Calculated properties

Task: estimate the PET-OMat-S (machine-learned potential) result for Ag3Ni2 [R-3m, #166] (lattice fixed to that of Pt2Ag3) (remark: without LO-TO splitting).
Answer: highest phonon wavenumber at q = 0 (without LO–TO splitting) 171 cm^-1